First-principles data

Crystal	Space group	Case	Method	Remark	Result
monoclinic HfO2	P21/c	interstitial Mo, net spin 1 μB at charge +5 and 2 μB at charge +4	DD-r2SCAN	the spin is unsure; an unsure charge correction; such values missed their lab check	E_rel (q = +5, from the q = +4 geometry) 0.97 eV; Huang–Rhys factor for lattice relaxation after the charge-state change +4 → +5, evaluated in charge state +5 21; 1D effective phonon energy ħΩ, charge +5, +5/+4 CCD 40 meV; E_rel (q = +4, from the q = +5 geometry) 1.00 eV; Huang–Rhys factor for lattice relaxation after the charge-state change +5 → +4, evaluated in charge state +4 22; 1D effective phonon energy ħΩ, charge +4, +5/+4 CCD 39 meV
α-quartz silicon dioxide	P3_221, trigonal	point defect Si_i, total magnetic moment 0 μB for q = +4 and 1 μB for q = +3, metastable configuration at q = +4	DD-r2SCAN	one charge is never the lowest (negative U); an unsure charge correction; such values missed their lab check	E_rel (q = +4, from the q = +3 geometry) 3.46 eV; E_rel (q = +3, from the q = +4 geometry) 3.12 eV
4H-carborundum	-	point defect N_i, total magnetic moment 1 μB for q = 0 and 0 μB for q = -1, metastable configuration at q = -1	HISS	such values missed their lab check	E_rel (q = 0, from the q = -1 geometry) 1.18 eV; Huang–Rhys factor for lattice relaxation after the charge-state change -1 → 0, evaluated in charge state 0 24; 1D effective phonon energy ħΩ, charge 0, 0/-1 CCD 46 meV; E_rel (q = -1, from the q = 0 geometry) 0.78 eV; Huang–Rhys factor for lattice relaxation after the charge-state change 0 → -1, evaluated in charge state -1 14; 1D effective phonon energy ħΩ, charge -1, 0/-1 CCD 53 meV
beta-trisilicon tetranitride	-	point defect P_Si, total magnetic moment 0 μB for q = +1 and 1 μB for q = 0	r²SCAN	one charge is never the lowest (negative U); from an extrapolated curve; such values missed their lab check	E_rel (q = 0, from the q = +1 geometry) 1.19 eV; Huang–Rhys factor for lattice relaxation after the charge-state change +1 → 0, evaluated in charge state 0 20